[r²SCAN] AuB3 (P-6m2, #187), on the lattice of IrB3: phonon-limited resistivity at 300 K = 9 μΩ cm
[GGA-PBEsol] BaCaAu2 (P4/mmm, #123): phonon-limited resistivity at 300 K = 22 μΩ cm
[GGA-PBEsol] NbW5Ta2 (I4/mmm), on the lattice of NbW5Mo2: phonon-limited resistivity at 300 K = 3 μΩ cm
[r²SCAN] Ti4AgSiN2 (P-6m2): phonon-limited resistivity at 300 K = 32 μΩ cm
[GGA-PBEsol] CaHfTiPt2 (I-4m2, #119): phonon-limited resistivity at 300 K = 25 μΩ cm
[r²SCAN] AuCu5 (P-62m, #189): phonon-limited resistivity at 300 K = 3 μΩ cm
[GGA-PBEsol] strontium disilicide (P6_3mc, #186): phonon-limited resistivity at 300 K = 27 μΩ cm
[r²SCAN] AuPd2In3 (P4/mmm, #123): phonon-limited resistivity at 300 K = 18 μΩ cm
[r²SCAN] VTa2 (P-3m1), on the lattice of VMo2: phonon-limited resistivity at 300 K = 20 μΩ cm
[GGA-PBEsol] Ti2WSi2 (P4/mbm, #127): phonon-limited resistivity at 300 K = 31 μΩ cm
[r²SCAN] HfCo2Si2 (I4/mmm, #139): phonon-limited resistivity at 300 K = 12 μΩ cm
[GGA-PBEsol] TiNiSi (P4/nmm): phonon-limited resistivity at 300 K = 33 μΩ cm